formula, symmetry, case, theory, remark, result
Ru2NiCu, P4/mmm, "(110) surface, 9.0 Å film", hybrid DFT (HSE06), -, density of states within about 0.2 eV of the Fermi level 0.924 states/eV per atom
Hf4ZrRh, P4/mmm, -, DFT-PBEsol, -, density of states within about 0.2 eV of the Fermi level 1.033 states/eV per atom; shear modulus (Hill average) 50.87 GPa; Young's modulus (Hill average) 134.5 GPa; elastic constant C11 205.1 GPa; elastic constant C12 84.05 GPa; elastic constant C13 105.0 GPa
Ba2SrAg6, P6/mmm, -, PET-OMat-S (machine-learned potential), -, elastic constant C44 16.37 GPa; Poisson's ratio (Hill average) 0.317
Ba3Mg3Cu2Au, P-6, -, DFT-PBEsol, -, density of states within about 0.4 eV of the Fermi level 0.675 states/eV per atom; energy of mixing from BaMgAu and BaMgCu in the P-62m structure 1.852 meV/atom
(110) rhodium dioxide surface, Pa-3, 5.1 Å film, mBEEF, doubtful: it includes the strain energy of another functional's geometry, surface energy 1.66 J/m²
Mg2IrAl3, P63/mmc, "(10-10) surface, 13.6 Å film", r²SCAN+D3(BJ)-ATM, -, surface energy 1.15 J/m²
MgRh3In2, P-3m1, "(11-20) surface, 8.9 Å film", MVS, -, density of states within about 0.2 eV of the Fermi level 0.436 states/eV per atom
RbScTe2, P63/mmc, -, DFT-PBEsol, -, elastic constant C13 20.10 GPa; elastic constant C33 59.37 GPa; elastic constant C44 20.85 GPa; Poisson's ratio (Hill average) 0.255; longitudinal speed of sound in a polycrystal 3.441 km/s; transverse speed of sound in a polycrystal 1.973 km/s
BaAuAl2Ge, I4mm, "neutral Ge vacancy defect, 25-atom cell, from the pure elements", MACE-MPA-0 (machine-learned potential), -, defect formation energy 1.90 eV
La6Sn2NO, Fm-3m, -, mBEEF, -, density of states within about 0.4 eV of the Fermi level 0.798 states/eV per atom
ScPt2Sn, P63/mmc, "Ga atom occupying a Sn lattice site, 1 in 8", DFT-PBEsol, -, substitution energy -0.18 eV
(010) FrSeO2F surface, P21/m, 13.2 Å film, r²SCAN+D3(BJ)-ATM, -, surface energy 0.26 J/m²
(10-10) MgAgCl3 surface, P-31m, 22.7 Å film, N12, -, calculated smallest direct gap 3.328 eV
TaNbC2, P31m, "neutral Ta interstitial, 36-atom cell", MVS, -, density of states within about 0.4 eV of the Fermi level 0.445 states/eV per atom
(010) La2InGe surface, Amm2, 9.2 Å film, MACE-MPA-0 (machine-learned potential), -, surface energy 0.88 J/m²
(111) Rb2ReI6 surface, Fm-3m, 13.0 Å film, hybrid DFT (HSE06), not the ground state, ionization potential 6.13 eV